First-principles data

## HgInAsSe [R3m, rhombohedral]
r²SCAN results
λ (r2SCAN, 0.1 holes/atom): 0.27
logarithmic average frequency of the Eliashberg function α²F(ω) from r2SCAN with 0.1 doped holes per atom: 8.2 meV
anisotropic T_c at a doping of 0.1 holes per atom (r2SCAN): 0.0 K
superconducting T_c at 0.1 holes/atom (r2SCAN): 0.0 K

## Zn2Sn2Sb3P [C2, monoclinic]
r²SCAN results
λ (r2SCAN, 0.1 holes/atom): 0.37
logarithmic average frequency of the Eliashberg function α²F(ω) from r2SCAN with 0.1 doped holes per atom: 10.6 meV
anisotropic T_c at a doping of 0.1 holes per atom (r2SCAN): 0.2 K
superconducting T_c at 0.1 holes/atom (r2SCAN): 0.2 K

## Ag2HgSnSe4 [Pmn21, orthorhombic]
r²SCAN results
λ (r2SCAN, 0.1 holes/atom): 0.52
logarithmic average frequency of the Eliashberg function α²F(ω) from r2SCAN with 0.1 doped holes per atom: 4.1 meV
anisotropic T_c at a doping of 0.1 holes per atom (r2SCAN): 0.6 K
superconducting T_c at 0.1 holes/atom (r2SCAN): 0.5 K

## Ag2HgGeS4 [Pc, monoclinic]
r²SCAN results
λ (r2SCAN, 0.1 holes/atom): 0.59
logarithmic average frequency of the Eliashberg function α²F(ω) from r2SCAN with 0.1 doped holes per atom: 7.5 meV
anisotropic T_c at a doping of 0.1 holes per atom (r2SCAN): 1.7 K
superconducting T_c at 0.1 holes/atom (r2SCAN): 1.5 K

## SrCuScTe3 [Cmcm]
r²SCAN results
λ (r2SCAN, 0.1 holes/atom): 0.22
logarithmic average frequency of the Eliashberg function α²F(ω) from r2SCAN with 0.1 doped holes per atom: 9.0 meV
anisotropic T_c at a doping of 0.1 holes per atom (r2SCAN): 0.0 K
superconducting T_c at 0.1 holes/atom (r2SCAN): 0.0 K

## CsPrHgTe3 [Cmcm, orthorhombic]
r²SCAN results
λ (r2SCAN, 0.1 holes/atom): 0.22
logarithmic average frequency of the Eliashberg function α²F(ω) from r2SCAN with 0.1 doped holes per atom: 5.6 meV
anisotropic T_c at a doping of 0.1 holes per atom (r2SCAN): 0.0 K
superconducting T_c at 0.1 holes/atom (r2SCAN): 0.0 K

## Ga4SnSb2Se [I-42m]
r²SCAN results
λ (r2SCAN, 0.1 holes/atom): 0.65
logarithmic average frequency of the Eliashberg function α²F(ω) from r2SCAN with 0.1 doped holes per atom: 10.9 meV
anisotropic T_c at a doping of 0.1 holes per atom (r2SCAN): 3.3 K
superconducting T_c at 0.1 holes/atom (r2SCAN): 3.3 K

## MgCd2ZnTe4 [I-4]
r²SCAN results
λ (r2SCAN, 0.1 holes/atom): 0.32
logarithmic average frequency of the Eliashberg function α²F(ω) from r2SCAN with 0.1 doped holes per atom: 6.3 meV
anisotropic T_c at a doping of 0.1 holes per atom (r2SCAN): 0.0 K
superconducting T_c at 0.1 holes/atom (r2SCAN): 0.0 K

## MgHg2Se3 [Imm2, orthorhombic]
r²SCAN results
λ (r2SCAN, 0.1 holes/atom): 0.31
logarithmic average frequency of the Eliashberg function α²F(ω) from r2SCAN with 0.1 doped holes per atom: 5.6 meV
anisotropic T_c at a doping of 0.1 holes per atom (r2SCAN): 0.0 K
superconducting T_c at 0.1 holes/atom (r2SCAN): 0.0 K

## Cu2HgGeTeSe3 [Cm, monoclinic]
r²SCAN results
λ (r2SCAN, 0.1 holes/atom): 0.27
logarithmic average frequency of the Eliashberg function α²F(ω) from r2SCAN with 0.1 doped holes per atom: 9.2 meV
anisotropic T_c at a doping of 0.1 holes per atom (r2SCAN): 0.0 K
superconducting T_c at 0.1 holes/atom (r2SCAN): 0.0 K

## Cd2ZnS3 [Imm2, orthorhombic]
r²SCAN results
λ (r2SCAN, 0.1 holes/atom): 0.18
logarithmic average frequency of the Eliashberg function α²F(ω) from r2SCAN with 0.1 doped holes per atom: 9.3 meV
anisotropic T_c at a doping of 0.1 holes per atom (r2SCAN): 0.0 K
superconducting T_c at 0.1 holes/atom (r2SCAN): 0.0 K

## spinel Y2MgTe4
r²SCAN results
λ (r2SCAN, 0.1 holes/atom): 0.31
logarithmic average frequency of the Eliashberg function α²F(ω) from r2SCAN with 0.1 doped holes per atom: 6.3 meV
anisotropic T_c at a doping of 0.1 holes per atom (r2SCAN): 0.0 K
superconducting T_c at 0.1 holes/atom (r2SCAN): 0.0 K

## CuGa2AsTe2 [I-4m2, tetragonal]
r²SCAN results
λ (r2SCAN, 0.1 holes/atom): 0.23
logarithmic average frequency of the Eliashberg function α²F(ω) from r2SCAN with 0.1 doped holes per atom: 9.6 meV
anisotropic T_c at a doping of 0.1 holes per atom (r2SCAN): 0.0 K
superconducting T_c at 0.1 holes/atom (r2SCAN): 0.0 K

## luzonite-type InGa3P4
r²SCAN results
λ (r2SCAN, 0.1 holes/atom): 0.30
logarithmic average frequency of the Eliashberg function α²F(ω) from r2SCAN with 0.1 doped holes per atom: 19.7 meV
anisotropic T_c at a doping of 0.1 holes per atom (r2SCAN): 0.0 K
superconducting T_c at 0.1 holes/atom (r2SCAN): 0.0 K

## Cu2ZnSnSeS3 [Cm]
r²SCAN results
λ (r2SCAN, 0.1 holes/atom): 0.22
logarithmic average frequency of the Eliashberg function α²F(ω) from r2SCAN with 0.1 doped holes per atom: 13.8 meV
anisotropic T_c at a doping of 0.1 holes per atom (r2SCAN): 0.0 K
superconducting T_c at 0.1 holes/atom (r2SCAN): 0.0 K

## MgBeTe2 [I-42d, tetragonal]
r²SCAN results
λ (r2SCAN, 0.1 holes/atom): 0.64
logarithmic average frequency of the Eliashberg function α²F(ω) from r2SCAN with 0.1 doped holes per atom: 11.8 meV
anisotropic T_c at a doping of 0.1 holes per atom (r2SCAN): 2.9 K
superconducting T_c at 0.1 holes/atom (r2SCAN): 2.9 K